Compound & Symmetry & System & Method & Volume per atom [Å^3/atom] \\
\hline
Zn$_4$O$_3$S & #121 & P = 8 GPa & PBEsol & 12.6 \\